## Ca2PdNiZn (Imm2), at 5 GPa
PBEsol results
average volume per atom: 18.4 A^3/atom

## Mg3Cd3Se5Te (P3m1), -1.6% uniaxial strain along [0001]
MACE-MPA-0 (machine-learned potential) results
average volume per atom: 29.5 A^3/atom

## Cd₃ZnO₂S₂ (C2)
r2SCAN results
conduction-band effective mass: 0.12 m_0

## intermetallic Pt₂Pd₂In (Immm)
HSE12 results
average volume per atom: 15.8 A^3/atom

## intermetallic Sr₂Ag₆AlGa₃ (P-6m2)
PET-OMat-S (machine-learned potential) results
wavenumber of the lowest-lying optical phonon at the Brillouin zone centre (negative if imaginary): 55.17 cm-1

## PtZrSSe₃ (P3m1), biaxial ε_∥ = +1.5%, (0001) plane
r²SCAN+D3(BJ) results
average volume per atom: 23.3 A^3/atom

## TiMoSi₂ (titanium molybdenum silicide) (Pmm2)
PET-OMAD-S (machine-learned potential) results
average volume per atom: 14.2 A^3/atom

## tantalum monoboride (TaB) (Cmcm)
r²SCAN+D3(BJ) results
DOS within ~0.2 eV of E_F: 0.199 states/eV per atom
average v_F: 6.829 10⁵ m/s
ħω_p (directional average): 5.170 eV
product of resistivity and electron mean free path, averaged over directions: 14.45 10⁻¹⁶ Ω m²

## Al₂Ga₃PAs₄ (R3m), under uniaxial strain of -2.4% in the [11-20] direction, other dimensions fixed
HSE06 results
wavenumber of the lowest-lying optical phonon at the Brillouin zone centre (negative if imaginary): 48.44 cm-1

## aluminum tantalate (AlTaO₄) (F-43m), keeping the AlVO₄ lattice
HSE06 results
calculated E_g^dir: 6.561 eV

## ZnAl₂GeO₆ (R3)
MN15-L results
calculated band gap: 4.60 eV

## intermetallic AuZn₅ (P-62m), biaxial ε_∥ = -1%, (0001) plane
PBEsol results
calculated band gap: 0.00 eV

## intermetallic Y₃MoRu₄ (P4/mmm)
PBEsol results
remark: without LO-TO splitting
highest phonon wavenumber at q = 0 (without LO–TO splitting): 238 cm-1

## hafnium ditelluride (HfTe₂) (R-3m)
HSE06+D3(BJ) results
DOS within ~0.2 eV of E_F: 0.160 states/eV per atom
average v_F: 5.330 10⁵ m/s

## VW₂Se₄Te₂ (P3m1)
r2SCAN results
magnetization M: 0.11 μB per atom

## LiRuBr₄ (lithium ruthenium bromide) (I-4)
HSE06 results
heat of formation: -0.67 eV/atom